Simulation summary

baddeleyite (ZrO2), Pb-for-Zr substitution, charge -1, spin 1/2, about C1 symmetry, nucleus: O with 2 Zr at 2.03 to 2.06 Å and 1 Pb at 2.30 Å, 2.3 Å from the atom with the most spin / r2SCAN on HSE06 geometries (remark: this charge is never the stable one) / ∫(ρ↑ − ρ↓) dV over the atom's Voronoi cell 0.062 electrons
MgZnO2(Pmc21):Si_Zn 6.25%, 1.3×10²¹ cm⁻³, chemically ordered alloy, periodic neutral impurities, r2SCAN lattice of the undoped host / r2SCAN meta-GGA (remark: not checked against measurements) / shift of the Fermi level relative to the conduction band edge due to spin-orbit coupling (rigid-band undoped host, same electron count) -0.001 eV
BCl3 on clean Ni(100), 1.04 intact molecules per nm² / r2SCAN+rVV10 (remark: at best metastable, as a reacted form is lower in r2SCAN+rVV10) / shortest adsorbate–surface Cl–Ni distance 2.30 angstrom / shortest adsorbate–surface B–Ni distance 2.04 angstrom / largest B-Cl bond length change upon adsorption 0.165 angstrom
a-GaZnO (Ga:Zn = 2:1), Zn atom (bonded to 4 O at 1.91 to 2.18 Å), defect-free, melt-quenched sample 6 / r2SCAN meta-GGA (remark: such values missed their lab check; a learned potential made the glass) / electric quadrupole interaction constant C_Q(⁶⁷Zn) 50.5 MHz / asymmetry parameter η of the electric field gradient tensor 0.37
OH/H-terminated Si(100)-(2×1) (one of each per dimer, all OH on the same side of the dimer row), surface O atom (bonded to H and Si, and to Al of the adsorbate; donating an H bond to O; level with the adsorbate-free surface's top heavy atom) beside intact adsorbed Al(NMe2)3, adsorbate coverage of 0.85 per nm² / r2SCAN ΔSCF on r2SCAN+rVV10 geometries (remark: its lab check passed, but had no case like this; the surface is metastable, as it has a lower form; at best metastable, as a reacted form is lower) / BE(O 1s) relative to E_vac of the surface prior to adsorption (single-line experimental calibration) 537.52 eV
pristine TiN(100), one impact of a neutral 25 eV Ar atom, impact along the surface normal, aimed at 0.1 Å from the centre of the broadest gap between the top-lying atoms, b = 1.40 Å and b = 1.58 Å relative to two top N atoms, slab at 0 K / RPBE molecular dynamics (remark: not checked against measurements; one trajectory, not a mean) / Ar projectile depth at deepest penetration (from the topmost host atom, positive downward) -0.43 angstrom / maximum recoil energy of any slab atom 3.86 eV
AlN (wurtzite), Be content 16.7% and Zr content 16.7% of cation sites, stress-free, one Al32Be8Zr8N48 SQS, homogeneous ferroelectric reversal along the path through the layered-hexagonal nonpolar reference / DFT-LDA (remark: not checked against measurements) / activation barrier for ferroelectric switching 136.8 meV per formula unit / energy of the switched state relative to the initial state, with the dopant sites unchanged -3.2 meV per formula unit / P_s along c (ΔP/2) 117.8 μC/cm²
monoclinic HfO2 (space group P21/c), Sn on Hf's site next to Ta on Hf's site, net spin 1 μB at charge -2 and 2 μB at charge -3 / HSE06 hybrid DFT (remark: the pair isn't bound at some charges) / ε(2-/3-) − E_v 5.58 eV / E_c − ε(2-/3-) 0.14 eV
β-phase Si3N4(0001) (areal densities: OH 6.0 nm⁻², NH 6.0 nm⁻²), ordered monolayer of the silanetriol C7H10O3Si (O-H* + R-Si(OH)3 → O-Si(OH)2R* + H2O, R = benzyl), Γ = 2 molecules nm⁻², 1/cell / rev-vdW-DF2 (remark: the silanes aren't cross-linked) / mean number of adsorbate–substrate bonds 1 per molecule / Si–O adsorption bond length (Si of the molecule, O of the surface) 1.63 angstrom
wurtzite GaN with Li on 16.7% of the cation sites and Ta on 16.7% of the cation sites, stress-free, one quasi-random Ga32Li8Ta8N48 cell, single domain / DFT (PBEsol) (remark: not checked against measurements; the gap is narrow, which makes responses unsure; functionals disagree widely) / piezoelectric coefficient e33 1.07 C/m²
antiparallel bilayer of H-WTe2 on PtS2 midway between AbC AcA and AbC BaB stacking, stacking order: bottom → top, anions: uppercase, in-plane lattices: strained to match / rev-vdW-DF2 (remark: not checked against measurements; sensitive to the choice of valence shells) / energy relative to AbC AcA stacking 38.33 meV per unit cell / perpendicular distance between facing atomic planes of neighbouring layers 3.241 angstrom
HfF4 (-111) surface, reaction Hf* + 4 F* + 3 C2H6(g) → Hf vacancy + HfF(C2H5)3(g) + 3 HF(g) at a top Hf atom (originally bonded to 6 F), surface area of 1.78 nm² per cell / r2SCAN+rVV10 (remark: this method missed its lab check on which materials etch) / overall reaction energy, normalised to the number of atoms removed 10.43 eV
cubic Al2Sc (space group No. 227), free-standing (100) nanofilm (thickness 1.07 nm), 11-layer slab, Al-terminated on both sides / r2SCAN meta-GGA / density of states at the Fermi level 0.671 states/(eV atom)
amorphous In-Ga-Zn-O (In:Ga:Zn = 2:1:3), Zn atom (bonded to 4 O at 1.93 to 2.07 Å), defect-free, melt-quenched sample 3 / r2SCAN meta-GGA (remark: such values missed their lab check; a learned potential made the glass) / electric quadrupole interaction constant C_Q(⁶⁷Zn) 13.4 MHz / asymmetry parameter η of the electric field gradient tensor 0.73
[Mn(SO4)2(H2O)4]²⁻ dissolved in water, octahedral, sextet, ligand bound by 2 sulfuryl O; ligand, in any protonation state: sulfate / B3LYP-D4/C-PCM with no outer waters / shortest bond length from Mn to the ligand's sulfuryl O 2.148 Å / longest bond length from Mn to the ligand's sulfuryl O 2.154 Å / minimum Mn–O(H2O) bond distance 2.242 angstrom / longest Mn–OH2 bond length 2.251 angstrom
amorphous In-Ga-Zn-O (In:Ga:Zn = 2:3:1), O atom (bonded to 1 In and 2 Ga; 3.92 Å from the defect) (the higher in coupling of 2 such) at interstitial H (charge -1; as a hydroxyl; nearest metals Zn at 2.3 Å, Ga at 2.5 Å, In at 2.7 Å, In at 3.0 Å and Ga at 3.1 Å) / HSE06 on r2SCAN geometries (remark: such values missed their lab check; a learned potential made the glass; it may ionize in a larger cell; metals trap two of the electrons, and in HSE06 such forms are almost never as stable as charge +1; includes a lasting rearrangement of the glass) / C_Q (e²qQ/h) of ¹⁷O 4.40 MHz